Simulation summary

BaLu2O4 in Fd-3m
functional: DFT-PBEsol
remark: without LO-TO splitting
ω_max(Γ): 581 cm⁻¹